DFT results

Crystal	Symmetry	Case	Method	Calculated ε(lowest unoccupied) − ε(highest occupied) [eV]
InAl5P3Sb3	P3m1	neutral vacant P site (site 1 of 3), 48-site supercell	r2SCAN meta-GGA	0.000